Computed values

We ran r²SCAN on Ba2PdMoTe4 (space group No. 1) and found that its V/N is 34.7 Å³ per atom. We ran GGA-PBEsol on MnIrGa2 (space group No. 139) and found that its ρ is 11.85 g cm⁻³, its energy relative to competing phases is 91 meV per atom and its DOS at the Fermi level is 0.50 per eV per atom. We ran r2SCAN+rVV10 on the (11-1) surface of FeSO4·5H2O (space group P-1) and found that its specific surface energy is 0.43 J m⁻². We ran r2SCAN+U on NiScRhO5 (space group Cc) and found that its calculated E_gap is 0.12 eV.